Formula & Symmetry & Method & Bulk modulus [GPa] \\
\hline
WIr$_{3}$ & Pm-3m & PET-OMAD-S (machine-learned potential) & 343 \\
HfCoCuSi$_{2}$ & I-4m2 & MACE-MPA-0 (machine-learned potential) & 162 \\
Ti4SeS & P-6m2 & PBEsol & 130 \\
BaCaSe2 & R-3m & PET-OMAD-S (machine-learned potential) & 43 \\
Zr$_{2}$SiP$_{3}$ & P-4m2 & MACE-MPA-0 (machine-learned potential) & 147 \\
LiZrRhSn & F-43m & BEEF-vdW & 122 \\
Mg$_{2}$AuAlTe$_{4}$ & I-42m & PET-OMAD-S (machine-learned potential) & 43 \\
In2GaAlSb2P2 & P1 & PET-OMat-S+D3(BJ) (machine-learned potential) & 58 \\
Fr$_{2}$Na$_{3}$I$_{5}$ & C2/m & PET-MAD-S 1.6 (machine-learned potential) & 13 \\
Sn$_{4}$GeSe$_{6}$ & C2/m & MACE-MPA-0 (machine-learned potential) & 35 \\
Ti2NbGa & Fm-3m & PBEsol & 145 \\
TiVSi$_{2}$C$_{4}$ & Pm & PBEsol & 202 \\
LaCd & Cmcm & PBEsol & 39 \\
TaPt & P4/mmm & BEEF-vdW & 238 \\
GaPbIO6 & P312 & PBEsol & 102 \\
NbRuGe & P-6m2 & rev-vdW-DF2 & 208 \\